Simulation summary

With HSE06 on r2SCAN geometries, we obtain for an O atom (bonded to 1 In and 2 Ga at 1.85 to 2.04 Å) in reduced-density amorphous InGaZnO4 (ρ = 4.75 g cm⁻³) (defect-free, melt-quenched sample 3) (remark: such values missed their lab check; a learned potential made the glass) an oxygen-17 quadrupolar coupling C_Q of 5.63 MHz.
With HSE06 on r2SCAN geometries, we obtain for an O atom (bonded to 1 In and 3 Zn; 3.42 Å from the defect) at an O vacancy (charge +2; the missing O was bonded to 2 In and 2 Zn; nearest metals In at 2.2 Å, Zn at 2.5 Å, Zn at 2.5 Å, In at 2.7 Å and In at 3.2 Å) in a-In-Zn-O (cation ratio In:Zn = 1:3) (remark: such values missed their lab check; a learned potential made the glass) an oxygen-17 quadrupolar coupling C_Q of 4.31 MHz.
With DFT (r2SCAN), we obtain for an O atom (bonded to 1 In and 2 Ga; 2.69 Å from the defect) at interstitial H (charge -1; as a hydroxyl; nearest metals Ga at 2.3 Å, Zn at 2.3 Å, In at 2.6 Å, Ga at 2.8 Å and Ga at 3.0 Å) in amorphous oxide with a metal composition of In:Ga:Zn = 1:2:1 (remark: such values missed their lab check; a learned potential made the glass; it may ionize in a larger cell; metals trap two of the electrons, and in HSE06 such forms are almost never as stable as charge +1) an oxygen-17 quadrupolar coupling C_Q of 4.13 MHz and an asymmetry parameter η of the electric field gradient tensor of 0.73.
Calculations on an O atom (bonded to 2 In and 2 Ga; 3.99 Å from the defect) at interstitial H (charge -1; as a hydroxyl; nearest metals Zn at 2.3 Å, Ga at 2.4 Å, Ga at 2.4 Å, In at 2.8 Å and In at 3.2 Å) in amorphous oxide with a metal composition of In:Ga:Zn = 1:3:2 with HSE06 on r2SCAN geometries (remark: such values missed their lab check; a learned potential made the glass; metals trap two of the electrons, and in HSE06 such forms are almost never as stable as charge +1; includes a lasting rearrangement of the glass) yield an oxygen-17 quadrupolar coupling C_Q of -1.55 MHz.